Measurements on CdSiAs2 (I-42d) find a band gap of 1.55 eV (chalcopyrite, at Γ). HSE06, with r2SCAN's spin-orbit correction predicts that chalcopyrite CdSiAs2 (light: sun, lifetime: 1, gap: HSE06, bands: semilocal) has a calculated band gap in the cell of 1.47 eV. HSE06, with r2SCAN's spin-orbit correction predicts that Cu2SiSeS2 (Imm2, #44) has a calculated band gap in the cell of 1.26 eV. HSE06, with r2SCAN's spin-orbit correction predicts that LiGaAl3As3Se2 (Imm2, #44) (light: 520, lifetime: 1, gap: HSE06, bands: semilocal) has a calculated band gap in the cell of 2.25 eV. HSE06, with r2SCAN's spin-orbit correction gives ordered Cd0.5Zn0.5GeP2 (I-4, #82) (light: 520, lifetime: 1, gap: HSE06, bands: semilocal) a calculated band gap in the cell of 1.86 eV. HSE06, with r2SCAN's spin-orbit correction gives Ca2AsI (Fd-3m, #227) (light: 450, lifetime: 1, gap: HSE06, bands: semilocal) a calculated band gap in the cell of 2.09 eV. HSE06, with r2SCAN's spin-orbit correction predicts that LiGaAl2As2Se2 (P-4m2, #115) (light: 520, lifetime: 1, gap: HSE06, bands: semilocal) has a calculated band gap in the cell of 2.29 eV. HSE06, with r2SCAN's spin-orbit correction predicts that Pb5HfO8 (P2/m) (light: 450, lifetime: 1, gap: HSE06, bands: semilocal) has a calculated band gap in the cell of 2.52 eV. HSE06, with r2SCAN's spin-orbit correction predicts that MgSb2S4 (Pbam, #55) has a calculated band gap in the cell of 1.87 eV. HSE06, with r2SCAN's spin-orbit correction gives KSbO2 (C2/c) (light: 405, lifetime: 1, gap: HSE06, bands: semilocal) a calculated band gap in the cell of 2.82 eV. HSE06, with r2SCAN's spin-orbit correction gives Cu2MgGeSe4 (I-4) (light: sun, lifetime: 1, gap: HSE06, bands: semilocal) a calculated band gap in the cell of 1.27 eV. HSE06, with r2SCAN's spin-orbit correction predicts that AgMgCdInTe4 (I-4, #82) (light: sun, lifetime: 1, gap: HSE06, bands: semilocal) has a calculated band gap in the cell of 1.34 eV. HSE06, with r2SCAN's spin-orbit correction gives Li2Pb2S3 (C2/m, #12) a calculated band gap in the cell of 1.18 eV.